Simulation summary

We ran r2SCAN+rVV10 on orthorhombic CuSbSe (Pbcn, #60) and found that its density is 6.00 g/cm³, its energy above competing phases is 37 meV/atom and its cohesive energy is 3.34 eV/atom.

We ran DFT (r2SCAN) on demicheleite-(I) (bismuth thioiodide) and found that its density is 6.22 g/cm³, its energy above competing phases is -11 meV/atom and its cohesive energy is 2.65 eV/atom. When it is measured, the density is 6.87 g/cm³ (298 K, X-ray).

We ran r2SCAN+rVV10 on Ta4As3 (C2/m) and found that its density is 11.64 g/cm³, its energy above competing phases is 72 meV/atom, its cohesive energy is 6.60 eV/atom and its states at Fermi level is 0.38 per eV per atom.

When trigonal HfTa₁₁C₆ (P31m, #157) is calculated with DFT (r2SCAN), the density is 14.79 g/cm³, the energy above competing phases is 8 meV/atom, the cohesive energy is 8.45 eV/atom and the states at Fermi level is 0.16 per eV per atom.

When trigonal Zr₅NbN₅H₂ (P3m1, #156) is calculated with DFT (r2SCAN), the density is 7.08 g/cm³, the cohesive energy is 6.35 eV/atom and the states at Fermi level is 0.275 per eV per atom.

When Sb3Se2 (C2/m) is calculated with r2SCAN+rVV10, the density is 6.02 g/cm³, the energy above competing phases is 8 meV/atom and the cohesive energy is 2.92 eV/atom.

When orthorhombic PdRh₃Mo₂O₁₂ (Cmm2, #35) is calculated with r2SCAN+U, the density is 6.86 g/cm³, the energy above competing phases is 35 meV/atom and the states at Fermi level is 0.13 per eV per atom.

We ran DFT (r2SCAN) on cubic Y₃ScO₆ (Ia3̄, #206) and found that its density is 4.79 g/cm³, its energy above competing phases is 29 meV/atom and its cohesive energy is 7.19 eV/atom.

We ran r2SCAN+rVV10 on Ba2OSe (P4/nmm) and found that its density is 5.28 g/cm³, its energy above competing phases is 29 meV/atom and its cohesive energy is 5.08 eV/atom.

We ran DFT (r2SCAN) on hexagonal Ti₃B₄C (P6₃/mmc, #194) and found that its density is 4.62 g/cm³, its energy above competing phases is 9 meV/atom, its cohesive energy is 6.88 eV/atom and its states at Fermi level is 0.12 per eV per atom.

When cubic Ba₃Fe₄O₁₂ (Im3̄m, #229) is calculated with DFT (r2SCAN), the density is 5.93 g/cm³, the energy above competing phases is 205 meV/atom, the cohesive energy is 4.91 eV/atom and the states at Fermi level is 0.32 per eV per atom.

When hexagonal Ti₂ReC₃ (P6₃/mmc, #194) is calculated with DFT (r2SCAN), the density is 8.81 g/cm³, the energy above competing phases is 97 meV/atom, the cohesive energy is 7.20 eV/atom and the states at Fermi level is 0.36 per eV per atom.